First-principles data

Compound, Space group, Method, Refractive index at long wavelengths, Electronic permittivity, Refractive index at 589 nm, Birefringence at long wavelengths, Birefringence at 589 nm, Abbe number
sodium zinc titanium oxide Na2ZnTiO4, I-4, r2SCAN shifted to the HSE06 gap, 1.76, 3.11, 1.80, 0.001, 0.002, 34